DFT results

1. face-centered cubic Pd, point defect Co(Pd), sublattice concentration 1/27: DFT-PBEsol (remark: doubtful) electronic DOS in a window of about ±0.4 eV centered on the Fermi energy 1.510 states/eV per atom, DOS spin polarization near E_F -19.42 %, net magnetic moment of the simulation cell (spin only) 7.433 Bohr magnetons
2. IrCo₆ [R3̄]: DFT-PBEsol V/N 11 Å³/atom
3. AgInTe₂ [R3m]: DFT-PBEsol electronic DOS in a window of about ±0.4 eV centered on the Fermi energy 0.225 states/eV per atom
4. Ge₅C₃ [P4̄3m]: DFT-PBE calculated VBM–CBM gap 0.0 eV
5. MgTiO₃, film with its surfaces parallel to the (0001) planes, about 9 Å thick, with tin in place of the outermost magnesium: DFT (LDA) ionisation energy 6.1 eV
6. Mn3Fe5 [Im-3m], neutral Fe vacancy (next to 2 Fe and 6 Mn), 32-atom cell, Fe-rich: MACE-MPA-0 (machine-learned potential) energy of formation 1.6 eV
7. In, film with its surfaces parallel to the (001) planes, about 13 Å thick, with tin in place of the outermost indium: DFT-PBEsol mean NN distance 2.962 Å, thickness t measured between outermost atomic centres 9.491 Å, separation between a replacement atom and the closest atom in the rest of the thin film 2.903 Å
8. LiCa₂Mg₂B₃N₆ [Fmmm]: DFT-PBEsol bulk modulus B_0 99 GPa
9. Y9ScIn2N12 [C2/m]: PET-OMAD-S (machine-learned potential) v_t (polycrystal) 4.106 km/s, Θ_D (elastic) 566.1 K
10. HfSnSe₄ [P2/m], 2D sheet, number of layers: 3: DFT (LDA) workfunction 6.1 eV
11. Pd₃PtGe₂Si₂ [Pm]: PET-OMat-S (machine-learned potential) ΔE_f -0.5 eV per atom
12. Ga₄PSb₃ [Cm]: MACE-MPA-0 (machine-learned potential) V/N 27 Å³/atom